Calculated properties

We ran r2SCAN+rVV10 on monoclinic HfO2 (space group P21/c) (remark: doubtful: it includes the strain energy of another functional's geometry) and found that its energy relative to the fluorite structure is -73.70 meV/atom. When ZrO2 (space group P42/nmc) is calculated with r²SCAN, the energy relative to the fluorite structure is -28.67 meV/atom.